Simulation summary

Calculations on TiZrAs2 (No. 186) with r2SCAN meta-GGA yield an ε1 at 633 nm of -0.72 and an ε2 at 633 nm of 16.